Within SCAN+rVV10, Sb substituting for Sn (8-fold site) in Sr5Sn3 (Fmmm) (1 in 12) (remark: doubtful) is found to have a net spin magnetisation per cell of 0.257 Bohr magnetons and a maximum site-projected spin moment of 0.029 Bohr magnetons.